Computed values

- Cu3MnCr8Se16 (space group R3m): r2SCAN meta-GGA DOS(EF) 0.34 per eV per atom
- Hf4CuC2 (space group Cmcm): r2SCAN meta-GGA DOS(EF) 0.40 per eV per atom
- CaLaPtZn (space group Amm2): r2SCAN meta-GGA DOS(EF) 0.55 per eV per atom
- Sr2PtAu3In4 (space group P-4m2): r2SCAN meta-GGA DOS(EF) 0.46 per eV per atom
- AgSe (space group C2/c): r2SCAN meta-GGA DOS(EF) 0.35 per eV per atom
- Ti5Mn2Ga (space group I4/mmm): r2SCAN meta-GGA DOS(EF) 0.65 per eV per atom
- Heusler LiIrGa2: r2SCAN meta-GGA DOS(EF) 0.36 per eV per atom
- Th4GeAsS2 (space group P2/m): r2SCAN+rVV10 DOS(EF) 0.57 per eV per atom
- Pd4BBi (space group C2/c): r2SCAN meta-GGA DOS(EF) 0.30 per eV per atom
- HfNi4Al (space group F-43m): r2SCAN meta-GGA DOS(EF) 0.61 per eV per atom
- Gd6NiTe2 (space group P-62m): r2SCAN+rVV10 DOS(EF) 0.65 per eV per atom
- Ca2IrGa3 (space group R-3m): r2SCAN meta-GGA DOS(EF) 0.39 per eV per atom
- Sc2ZnS (space group Cmcm): r2SCAN meta-GGA DOS(EF) 0.58 per eV per atom
- La3Co2(CN)2N (space group I4/mmm): r2SCAN meta-GGA DOS(EF) 0.27 per eV per atom
- Y3PtAg2 (space group P-3m1): r2SCAN meta-GGA DOS(EF) 0.49 per eV per atom
- SrMg2GaSi (space group I4mm): r2SCAN meta-GGA DOS(EF) 0.25 per eV per atom
- Eu3Sc2O7 (space group Cmc21): r2SCAN meta-GGA DOS(EF) 0.98 per eV per atom
- Ba2Au3SnGe4 (space group P-4m2): r2SCAN meta-GGA DOS(EF) 0.34 per eV per atom
- BaTiSeS2 (space group C2221): r2SCAN meta-GGA DOS(EF) 0.012 per eV per atom
- NiRh14Ir (space group Amm2): r2SCAN meta-GGA DOS(EF) 1.24 per eV per atom
- Hf2NiGe (space group P21/m): r2SCAN meta-GGA DOS(EF) 0.61 per eV per atom
- Pd3PtSb (space group C2/m): r2SCAN meta-GGA DOS(EF) 0.47 per eV per atom
- CaLaPt8Ga2 (space group P6/mmm): r2SCAN meta-GGA DOS(EF) 0.42 per eV per atom
- Sc3Au4Zn2Ga2 (space group P-3m1): r2SCAN meta-GGA DOS(EF) 0.43 per eV per atom